Formula	Space group	Case	Theory	Remark	Theoretical lowest direct bandgap [eV]
Ge2STe	P21/m	(110) surface, 13.1 Å film	HSE06	-	1.235
LaO2	C2/m	-	HSE06	-	5.396
(100) Pb4CdS3Se2 surface	#107	8.4 Å film	HSE06	-	1.868
Ga2SeS	#6	sheet, 1 layer	rVV10	-	1.981
Ge2ZrF8	C2/m	sheet, 2 layers	HISS	-	6.593
(010) Cu2O3 surface	#43	11.9 Å film	r2SCAN+D3(BJ)	doubtful: the gap is so narrow that the bands may be crossed or inverted	0.364
CsHO	#62	-	HISS	-	6.128
(001) KAuS3 surface	#15	6.9 Å film	HSE06	-	3.297
(100) Cd5S3SeTe surface	#44	4.3 Å film	HSE06	-	2.337
HfGeSi2O8	Cmm2	-	r2SCAN	-	3.459
RbNbCl6	R-3m	(11-20) surface, 19.2 Å film	PBEsol	doubtful: this method may have relaxed the cell to another structure than the given one	2.148
Al2AsSb	#26	-	r2SCAN	-	1.288
BaPdO3	#186	-	HSE06	-	3.659
HfSnO4	#13	-	HSE06	-	5.307
(10-10) MgPb2Se3 surface	#164	7.2 Å film	HSE12	-	1.857
Sr3PbTe4	#123	-	N12-SX	-	1.875
(100) CaBe2N2 surface	#140	11.1 Å film	r2SCAN	-	2.591
(100) GeSc2Te4 surface	#119	8.8 Å film	HSE06	-	1.173
(11-20) CaZnPH surface	#166	9.9 Å film	r2SCAN	-	1.395
ZnBi2F12	#2	sheet, 1 layer	GW (G0W0 from r2SCAN)	-	6.773
RbNa2AuO2	#58	-	r2SCAN+SOC	-	2.372
KNa2P	Pmmn	(010) surface, 9.6 Å film	HSE06	-	0.932
(010) Cd5SSe2Te2 surface	#8	6.6 Å film	HSE06	-	2.282
Mg2Pb3S3Se2	R-3m	-	PBEsol	-	0.712
CsLiTeCl6	P312	(11-20) surface, 6.6 Å film	LDA	-	1.114
(001) Li2SnF6 surface	#136	18.4 Å film	MS-PBEl	-	6.021
(001) Cs2MoO2S2 surface	#15	8.7 Å film	HSE06	-	3.606
(100) NaAuI3 surface	#12	11.0 Å film	r2SCAN	-	0.678
(11-20) BeZn3S2Se2 surface	#160	5.7 Å film	HSE03	-	3.137
Li2Cu2TiS4	#121	-	HSE06	-	2.909
(100) MgH2OCl2 surface	#62	8.8 Å film	HSE06	-	6.313
(100) LiBaBi surface	#129	10.0 Å film	HSE06	-	1.028